Calculated properties

We ran PBEsol on IrZrSi [Pnma] (in the NbIrSi lattice) and found that its θD^el is 476.2 K. When SbAs₃Se₆ [P2₁/m] (+0.8% axial strain in the [100] direction) is calculated with HLE17, the theoretical direct band gap is 1.008 eV. When Fe5Pt6Pd [Cmmm] (no spin) is calculated with PBEsol, the V/N is 12.9 Å3/atom. When Zn₃Cd₃SSe₅ [Cm] is calculated with PBEsol, the CBM effective mass is 0.08 mₑ. When Ru4Cu [Immm] is calculated with PET-OMat-S (machine-learned potential), the formation energy is 0.19 eV atom⁻¹. When PdO₂F₂ [P1̄] ((100)-plane biaxial strain: +0.8%) is calculated with r²SCAN+D3(BJ), the strain energy Es is 0.326 meV/atom and the mean in-plane stress (negative in compression) is 0.825 GPa. When MgSc₂CSn [P4/mmm] is calculated with WC, the formation energy is -0.64 eV atom⁻¹. We ran SOGGA on ordered Sr₀.₅Ca₀.₅Y₂O₄ [F4̄3m] ((001)-plane biaxial strain: -2.4%) and found that its theoretical E_gap is 3.89 eV. We ran PBEsol+SOC on Pd₂Ni₇ [P6̄2m] and found that its magnetic moment per atom is 0.58 μ_B/atom. We ran rMS-RPBEl on Sn₂InAg₆ [C2/m] and found that its theoretical E_gap is 0.00 eV. We ran PBEsol on AlIn₂Se₄ [I4̄] and found that its V/N is 28.4 Å3/atom. We ran HISS on Ti5Mo4Ir [P4/mmm] and found that its D(E) averaged from about 0.2 eV below to about 0.2 eV above EF is 1.041 states/eV per atom.